Calculated properties

In2PtPdCa (P4/nmm, No. 129) / r2SCAN / unscreened plasma energy of free electrons 4.27 eV / least unscreened plasma energy over polarisations 3.75 eV / lowest plasmon 10.18 eV / plasmonic quality −ε1/ε2 at 633 nm 0.97 / sunlight absorbed by an opaque piece 32 % / daylight through a 10 nm film 38 %
Sn2Al2GaRhSc3 (Amm2, No. 38) / r2SCAN / unscreened plasma energy of free electrons 2.93 eV / lowest plasmon 15.01 eV / sunlight absorbed by an opaque piece 50 % / daylight through a 10 nm film 23 % / width of hyperbolic range 0.00 eV / mean interband ε2 from 800 to 2500 nm 18
Mg6Ca7Si14 (P6/mmm, No. 191) / r2SCAN / unscreened plasma energy of free electrons 2.53 eV / least unscreened plasma energy over polarisations 1.25 eV / lowest plasmon 14.35 eV / sunlight absorbed by an opaque piece 55 % / daylight through a 10 nm film 27 % / width of hyperbolic range 0.66 eV
Al4BeSc5 (P4/mmm, No. 123) / r2SCAN / unscreened plasma energy of free electrons 3.11 eV / least unscreened plasma energy over polarisations 2.45 eV / lowest plasmon 14.55 eV / sunlight absorbed by an opaque piece 45 % / daylight through a 10 nm film 19 % / width of hyperbolic range 0.00 eV
Sr2PdPt (P4/mmm) / r2SCAN / unscreened plasma energy of free electrons 2.90 eV / least unscreened plasma energy over polarisations 2.68 eV / lowest plasmon 10.10 eV / plasmonic quality −ε1/ε2 at 633 nm 0.41 / sunlight absorbed by an opaque piece 43 % / daylight through a 10 nm film 33 %
Nb4TaSb4 (I4/m, No. 87) / r2SCAN / unscreened plasma energy of free electrons 2.63 eV / least unscreened plasma energy over polarisations 2.45 eV / lowest plasmon 18.96 eV / sunlight absorbed by an opaque piece 47 % / daylight through a 10 nm film 25 % / width of hyperbolic range 0.00 eV
Pd5ZrP (P4/mmm, No. 123) / r2SCAN / unscreened plasma energy of free electrons 2.81 eV / sunlight absorbed by an opaque piece 44 % / daylight through a 10 nm film 15 % / width of hyperbolic range 0.00 eV / mean interband ε2 from 800 to 2500 nm 27
Zn3Dy (Pnma, No. 62) / r2SCAN / unscreened plasma energy of free electrons 3.73 eV / least unscreened plasma energy over polarisations 3.24 eV / lowest plasmon 13.57 eV / plasmonic quality −ε1/ε2 at 633 nm 0.07 / sunlight absorbed by an opaque piece 40 % / daylight through a 10 nm film 22 %